TiAl (P4/mmm), O trapped at a vacancy of Al
functional: PBEsol on rescaled r2SCAN geometries
remark: not checked against measurements; run without spin, though r2SCAN would give the crystal moments
log₁₀(N_vac/N_host) for a trapped O fraction of 0.5 at T = 100 °C: -19.8
log₁₀(N_vac/N_host) for a trapped O fraction of 0.5 at T = 400 °C: -11.4
log₁₀(N_vac/N_host) for a trapped O fraction of 0.5 at T = 800 °C: -7.5